Simulation summary

## the reaction Zn(C2H5)(hfac)* → Zn(C2H5)* + hfac* on Rh(111), hfac: hexafluoroacetylacetonate
rev-vdW-DF2 results
remark: this method puts whole depositions too far uphill
reaction energy (each species adsorbed separately): 0.10 eV

## bare Cu(111), reaction [CH3S]* + Ru(EtCp)2 → EtCp* + [CH3S]Ru(EtCp) (Ru(EtCp)2 = bis(ethylcyclopentadienyl)ruthenium) at a full inhibitor layer of methanethiol (bound by MeSH → CH3S* + ½ H2; 6.1 per nm²), less one molecule per cell,, 1.48 nm² cell
rev-vdW-DF2//r²SCAN+rVV10 results
remark: not checked against measurements
reaction energy (from the separated reactants to the separated products): 2.71 eV